Calculated properties

Calculations on ULuO<sub>4</sub> in R-3m, No. 166 with r²SCAN+U yield a m*<sub>DOS</sub> (electrons) of 8.8 m₀, an effective density of states in the conduction band at room temperature of 6.5e+20 cm⁻³, an energy offset of the next same-spin conduction band of 0.01 eV, a valence-band hole effective mass of 6.3 m₀, a hole density-of-states effective mass of 8.2 m₀ and an effective density of states in the valence band at room temperature of 5.9e+20 cm⁻³.